First-principles data

the lithium lutetium selenide LiLuSe$_{2}$ (R$\bar{3}$m) was studied in DFT (r2SCAN), where its mean Bader charge (Li) equals 0.91 e, its mean Bader charge (Lu) equals 1.92 e and its mean Bader charge (Se) equals -1.41 e.
the Zr-Ru-Cu compound Zr$_{4}$RuCu (Cmmm) was studied in DFT (r2SCAN), where its reflectance (450 nm) equals 56 %, its reflectance (550 nm) equals 59 %, its reflectance (633 nm) equals 59 % and its reflectance (650 nm) equals 59 %.
Within r²SCAN+rVV10, the sodium cerium cadmium selenide Na$_{2}$CeCdSe$_{4}$ (P2/m) is found to have an energy above hull of 28 meV/atom, a cohesive energy of 3.75 eV/atom and a density of 5.10 g/cm³.
Zr2CoGa8 (P4/mmm) was studied in DFT (r2SCAN), where its states at the Fermi level equals 0.36 per eV per atom.
the rubidium cerium hafnium sulfide Rb$_{2}$Ce$_{2}$HfS$_{6}$ (C2/m) was studied in r²SCAN+rVV10, where its calculated band gap equals 0.58 eV.
MoNi4Pt4 (I4/mmm) was studied in DFT (r2SCAN), where its shear modulus equals 91.9 GPa, its Young's modulus equals 244 GPa, its Poisson ratio equals 0.33, its density equals 15.3 g/cm³, its hydrostatic bulk modulus equals 235 GPa and its universal anisotropy index equals 0.41.
the Ag-In compound Ag$_{2}$In (C2/c) was studied in DFT (r2SCAN), where its reflectance (450 nm) equals 68 %, its reflectance (550 nm) equals 68 %, its reflectance (633 nm) equals 71 % and its reflectance (650 nm) equals 73 %.
the magnesium silver aluminum germanide Mg$_{3}$AgAl$_{3}$Ge$_{2}$ (P$\bar{6}$2m) was studied in DFT (r2SCAN), where its electrons per atom (filled shells, Ge 4p) equals 3.7 and its band centre from the Fermi level (filled shells, Ge 4p) equals -3.35 eV.
the Ba-Ag-Zn compound Ba$_{2}$Ag$_{5}$Zn$_{4}$ (C2/m) was studied in DFT (r2SCAN), where its plasma frequency equals 3.22 eV, its rms Fermi velocity equals 4.79 ×10⁵ m/s, its resistivity times mean free path equals 24.2 ×10⁻¹⁶ Ω m², its lowest plasma frequency equals 2.63 eV, its highest plasma frequency equals 3.88 eV and its resistivity times mean free path along best axis equals 17.3 ×10⁻¹⁶ Ω m².
the barium nickel antimonide BaNi$_{4}$Sb$_{12}$ (Im$\bar{3}$) was studied in DFT (r2SCAN), where its field gradient's asymmetry (Sb) equals 0.48, its quadrupole coupling size (Sb) equals 116 MHz and its highest NQR line (Sb) equals 33.3 MHz.
the magnesium chromium vanadium sulfide Mg$_{2}$CrV$_{3}$S$_{8}$ (R$\bar{3}$m) was studied in DFT (r2SCAN), where its volume equals 19.1 Å³ per atom.
the sodium cerium tin sulfide Na$_{3}$CeSn$_{2}$S$_{6}$ (C2/m) was studied in DFT (r2SCAN), where its sizes of spin moments (with spin-orbit coupling, Ce) equals 0.36 μB and its net spin moment (with spin-orbit coupling) equals 0.68 μB per formula unit.